crystal  system  functional  remark  energy released on binding a free H atom, with the Fermi level at the valence-band maximum of amorphous In<sub>2</sub>O<sub>3</sub> [eV]  hydrogen binding energy (positive when bound, relative to the free atom) for a midgap Fermi level in amorphous In<sub>2</sub>O<sub>3</sub> [eV]  binding energy with respect to atomic H (positive = exothermic binding) at E<sub>F</sub> = E<sub>C</sub> of amorphous In<sub>2</sub>O<sub>3</sub> [eV]
an O vacancy with added H near the interface of amorphous HfO2 on amorphous In2O3  1.0 Å into the amorphous HfO2 from interface 1  r2SCAN  one site in one model; a lower structure may be missing; the passivant doesn't stay bonded at the defect; a nearby site is lower; a lower state of another sort isn't counted; its depth differs with its charge; not checked against measurements  4.55  3.99  3.43